compound, system, method, remark, in-plane surface stress τ in the direction of the 5.23 Å cell vector (positive in tension) [N/m], surface stress σs perpendicular to the 5.23 Å cell vector (negative if compressive) [N/m], magnitude of the surface shear stress along the 5.23 Å cell edge [N/m]
"m-ZrO₂ (1̄01) slab in vacuum (P21/c, 8 cation layers)", after replacement of 3 O with 3 NH per 35 Å² on each of the two surfaces, r2SCAN+rVV10, not checked against measurements, 1.34, 0.02, 0.00